Calculated properties

Crystal & Theory & Shortest bond from adsorbate C to surface Ir [Å] & Shortest bond from adsorbate O to surface Ir [Å] & Longest C-C bond length within the adsorbate [Å] & C-H bond length within the adsorbate [Å] & C-O bond length within the adsorbate [Å] \\
\hline
CCCHCHO on Ir(100) & rev-vdW-DF2 & 2.01 & 2.00 & 1.51 & 1.10 & 1.36 \\